[DFT (r2SCAN)] BaLa2O4 (Fd-3m), (100) surface (remark: may be polar): E_surf = 1.04 J/m^2
[r²SCAN+rVV10] Zn3BeSe4 (I-42m): highest AO figure of merit for longitudinal acoustic waves = 2.99 10⁻¹⁵ s³/kg, max. Brillouin FOM (n⁷p²/ρv) = 58.6 10⁻⁹ m² s/kg, dn_avg/dP = -0.33 10⁻³ per GPa, maximum stress-optic coefficient = 18.1 per TPa
[r²SCAN+rVV10] Sb8Se3(01-15) slab (No. 166): E_surf = 0.47 J/m^2
[DFT (r2SCAN)] MgAgAs-type YAuPb: net spin moment = 0.00 μB/atom
[DFT (r2SCAN)] MgCd2Te3 (No. 9): phonon thermal conductivity κ_ph in the direction where it is highest, from the Boltzmann equation with r2SCAN at 300 K = 4.15 W/(m·K)
[DFT (r2SCAN)] TlBaIO6 (P312), (11-22) surface: E_surf = 0.71 J/m^2
[r²SCANh] BaAuO2 (No. 12): high-frequency dielectric constant ε_∞ = 5.04, minimum optical phonon frequency at q = 0 = 47 cm^-1, highest zone-centre vibrational frequency including the LO shift = 654 cm^-1
[DFT (r2SCAN)] Fe7Co (No. 166): mean atomic volume = 11.6 Å³ per atom
[DFT (r2SCAN)] SmAuSn (No. 186): hyperbolic bandwidth = 0.00 eV, C* = 4, L* colour parameter = 80, CIELAB a* = -2, CIE 1976 colour parameter b* = 4, solar absorptance α_s (flat surface) = 48 %
[DFT (r2SCAN)] PbBiO2I (I4mm): modulus of rigidity = 26 GPa, E-modulus = 65 GPa
[G0W0@r²SCAN (with r²SCAN's spin-orbit coupling added)] TiSnO4 (Cmm2): calculated minimum direct band gap (G0W0+SOC) = 3.93 eV, calculated G0W0+SOC direct–fundamental gap difference = 0.00 eV
[r²SCAN+rVV10] Na2MgGeTe4 (C2): density = 4.32 g/cm^3, cohesive energy (E_coh) = 2.97 eV atom⁻¹
[the Boltzmann equation for a metal (on r²SCAN's electron-phonon coupling, with PBEsol's spin-orbit correction)] Y4NiAu3 (No. 25): electron λ_mfp (300 K, r2SCAN, any SOC correction applied) = 6.1 nm, phonon-limited electrical resistivity at 300 K (r2SCAN, including any spin-orbit correction) = 31.37 micro-ohm cm, r2SCAN square-wire resistivity ρ (w = 8 nm, T = 300 K, any SOC correction included) = 34.8 micro-ohm cm, Drude transport lifetime τ_tr at T = 300 K = 12.1 fs, ρ_max/ρ_min over directions (r2SCAN, SOC-corrected where applicable) = 2.70, ρ_ph(300 K) along the best-conducting direction (r2SCAN, SOC-corrected where applicable) = 24.24 micro-ohm cm
[DFT (r2SCAN)] SrPbGeO5 (No. 2), temperature: 300: r2SCAN BTE lattice thermal conductivity along c at 300 K = 1.39 W/(m·K)
[DFT (r2SCAN)] OsSbSe (No. 14): density = 10.74 g/cm^3, energy above the lowest-energy combination of other phases = -71 meV per atom, cohesive energy (E_coh) = 4.64 eV atom⁻¹ [observed: density = 10.89 g/cm³ (arsenopyrite type, 298 K, X-ray density)]
[DFT (r2SCAN)] BaYCd4 (No. 191): compression modulus = 42 GPa
[DFT (r2SCAN)] B3 MgSe: high-frequency dielectric constant ε_∞ (r2SCAN) = 4.24 [observed: MgSe (rock-salt, Fm-3m): electronic permittivity = 5.95]
[DFT (r2SCAN)] CrCoSi2 (P21): net spin moment = 0.20 μB/atom
[r²SCAN+rVV10] MnAu8 (No. 139): mean atomic volume = 17.0 Å³ per atom
[DFT (r2SCAN)] MgTi4N5 (No. 12): ρ(300 K) = 38.5 micro-ohm cm
[DFT (r2SCAN)] ZrNbC2(10-14) slab (No. 166): E_surf = 1.58 J/m^2
[Boltzmann equation in the hybrid HSE06] CdPt3O6 (No. 65), temperature: 300: orientationally averaged κ_ph at T = 300 K from the BTE with HSE06 force constants = 44.10 W/(m·K), HSE06-BTE phonon thermal conductivity at 300 K, minimised over all directions = 32.67 W/(m·K), ratio of κ_L along the most conductive direction to that along the least conductive at 300 K (Boltzmann transport, HSE06) = 1.76, phonon ⟨Γ/ω⟩ at 300 K (HSE06, BTE) = 0.47 %, ratio of coherences' conductivity κ_C to total lattice thermal conductivity at 300 K (Boltzmann equation, HSE06) = 0.31 %
[strained cells' levels (r²SCAN, without spin-orbit coupling)] Ge2SeS2 (Cc): deformation potential constant for holes = 2.1 eV
[r²SCAN+rVV10] Ba2YGaTe5 (No. 36): E_f = -1.55 eV atom⁻¹